Computed values

hybrid DFT (HSE06) run on corundum (aluminium oxide), Br-on-O substitution, net spin 1 μB at charge +4 and 2 μB at charge +3, in a metastable form at charge +3 (remark: it has rearranged away from the named sites; one charge is never the lowest (negative U); the spin is unsure; an unsure charge correction; such values missed their lab check) finished: luminescence band width at 0 K for capture of an electron by the defect with charge +4 = 0.79 eV
DFT (r2SCAN) run on baddeleyite-type hafnium dioxide, Ti-on-Hf substitution, net spin 0 μB at charge 0 and 1 μB at charge -1 (remark: the host also self-traps holes; such values missed their lab check) finished: photoluminescence linewidth at 0 K for recombination of a valence-band hole with the defect in charge state -1 = 0.53 eV
hybrid DFT (HSE06) run on wurtzite GaN (space group P63mc), Rh on Ga's site, net spin 0 μB at charge +2 and 1 μB at charge +1 (remark: such values missed their lab check) finished: luminescence band width at 0 K for capture of an electron by the defect with charge +2 = 0.44 eV
hybrid DFT (HSE06) run on C (space group Fd-3m), Os on C's site, net spin 1 μB at charge +1 and 0 μB at charge 0 (remark: such values missed their lab check) finished: luminescence band width at 0 K for capture of an electron by the defect with charge +1 = 0.17 eV, photoluminescence linewidth at 0 K for recombination of a valence-band hole with the defect in charge state 0 = 0.15 eV
DFT (r2SCAN) run on beta-trisilicon tetranitride, Ge-on-N substitution, on the N site with 3 Si neighbours at a mean 1.74 Å, net spin 0 μB at charge +3 and 1 μB at charge +2, in a metastable form at charge +2 (remark: it has rearranged away from the named sites; one charge is never the lowest (negative U); such values missed their lab check) finished: luminescence band width at 0 K for capture of an electron by the defect with charge +3 = 0.50 eV
HISS run on monoclinic gallia, oxygen divacancy, on the O site with 3 Ga neighbours at a mean 1.87 Å and the O site with 3 Ga neighbours at a mean 1.87 Å, net spin 1 μB at charge +1 and 0 μB at charge 0, in a metastable form at charge +1 (remark: one charge is never the lowest (negative U); the host also self-traps holes; such values missed their lab check) finished: photoluminescence linewidth at 0 K for recombination of a valence-band hole with the defect in charge state 0 = 0.54 eV
DFT (r2SCAN) run on diamond cubic elemental silicon, In–vacancy pair, net spin 0 μB at charge +1 and 1 μB at charge 0 (remark: it has rearranged away from the named sites; such values missed their lab check) finished: luminescence band width at 0 K for capture of an electron by the defect with charge +1 = 0.06 eV, photoluminescence linewidth at 0 K for recombination of a valence-band hole with the defect in charge state 0 = 0.06 eV
HISS run on monoclinic ZrO2 (space group P21/c), Te on O's site, on the O site with 4 Zr neighbours at a mean 2.21 Å, net spin 1 μB at charge +5 and 0 μB at charge +4, in a metastable form at charge +4 (remark: it has rearranged away from the named sites; one charge is never the lowest (negative U); an unsure charge correction; the host also self-traps holes; such values missed their lab check) finished: photoluminescence linewidth at 0 K for recombination of a valence-band hole with the defect in charge state +4 = 0.45 eV
HISS run on zinc-blende GaAs (space group F-43m), Pt on Ga's site, net spin 0 μB at charge -1 and 1 μB at charge -2 (remark: the spin is unsure; a lower electronic state was found; such values missed their lab check) finished: luminescence band width at 0 K for capture of an electron by the defect with charge -1 = 0.10 eV
HISS run on HfZrO₄ (hafnium zirconate) (space group Pc), Pt-on-Hf substitution, net spin 1 μB at charge -1 and 0 μB at charge -2, in a metastable form at charge -2 (remark: one vibration describes it poorly; the host also self-traps holes; such values missed their lab check) finished: photoluminescence linewidth at 0 K for recombination of a valence-band hole with the defect in charge state -2 = 0.49 eV
hybrid DFT (HSE06) run on 2H-aluminium nitride, interstitial C atom, net spin 1 μB at charge +1 and 2 μB at charge 0 (remark: the spin is unsure; such values missed their lab check) finished: luminescence band width at 0 K for capture of an electron by the defect with charge +1 = 0.56 eV, photoluminescence linewidth at 0 K for recombination of a valence-band hole with the defect in charge state 0 = 0.65 eV
hybrid DFT (HSE06) run on 4H-carborundum, S-on-Si substitution, on the quasi-cubic site of Si, net spin 1 μB at charge +1 and 0 μB at charge 0 (remark: the same atoms are lower as another defect; such values missed their lab check) finished: luminescence band width at 0 K for capture of an electron by the defect with charge +1 = 0.40 eV, photoluminescence linewidth at 0 K for recombination of a valence-band hole with the defect in charge state 0 = 0.42 eV